Simulation summary

We ran r²SCAN on Tc3Sb on amorphous HfO2 (remark: a learned potential made the glass; this method failed a lab check: effective work function on HfO₂) and found that its effective work function is 4.403 eV.
When a largely disordered CrSr/a-ZrO2 stack, interfacial oxygen 2 nm⁻² is calculated with r²SCAN (remark: a learned potential made the glass; this method failed its lab check), the effective work function is 3.371 eV.
We ran r²SCAN on a largely disordered AlSc/a-ZrO2 stack, interfacial oxygen 4.5 nm⁻² (remark: a learned potential made the glass; this method failed its lab check) and found that its effective work function is 3.443 eV.
We ran r²SCAN on a largely disordered Mg3Mo/a-HfO2 stack, interfacial oxygen 4.5 nm⁻² (remark: a learned potential made the glass; this method failed its lab check) and found that its effective work function is 3.494 eV.
When a Zn3Al/a-ZrO2 stack is calculated with r²SCAN (remark: a learned potential made the glass; this method failed a lab check: effective work function on HfO₂), the effective work function is 3.734 eV.
When HfIr on amorphous Al2O3 is calculated with r²SCAN (remark: a learned potential made the glass; this method failed a lab check: effective work function on HfO₂), the effective work function is 4.090 eV.
When a crystalline Nb3MoC4/a-ZrO2 stack, interfacial oxygen 7 nm⁻² is calculated with r²SCAN (remark: a learned potential made the glass; this method failed its lab check), the effective work function is 4.312 eV.
When Zr3Cu on amorphous SiO2 is calculated with r²SCAN (remark: a learned potential made the glass), the effective work function is 3.518 eV and the work function of the parted electrode is 3.481 eV.
We ran r²SCAN on Sn3Hf on amorphous Al2O3 (remark: a learned potential made the glass; this method failed a lab check: effective work function on HfO₂) and found that its effective work function is 4.286 eV.
We ran r²SCAN on Cd3Nb on amorphous ZrO2 (remark: a learned potential made the glass; this method failed a lab check: effective work function on HfO₂) and found that its effective work function is 3.808 eV.
When an Al3Ru/a-ZrO2 stack is calculated with r²SCAN (remark: a learned potential made the glass; this method failed a lab check: effective work function on HfO₂), the effective work function is 3.626 eV.
We ran r²SCAN on a Ni3Zr/a-HfO2 stack (remark: a learned potential made the glass; this method failed a lab check: effective work function on HfO₂) and found that its effective work function is 3.924 eV.
When crystalline MoScC2 on amorphous Al2O3 with 4.5 O/nm² between them is calculated with r²SCAN (remark: a learned potential made the glass; this method failed its lab check), the effective work function is 3.928 eV.
When crystalline NbC on amorphous HfO2 with 2 O/nm² between them is calculated with r²SCAN (remark: a learned potential made the glass; this method failed its lab check), the effective work function is 5.023 eV.
When a crystalline Os3Ni/a-HfO2 stack, interfacial oxygen 2 nm⁻² is calculated with r²SCAN (remark: a learned potential made the glass; this method failed its lab check), the effective work function is 4.997 eV.
When a ScZr/a-SiO2 stack is calculated with r²SCAN (remark: a learned potential made the glass), the effective work function is 3.521 eV, the work function of the parted electrode is 3.078 eV and the unrelaxed work of separation is 3.495 J/m².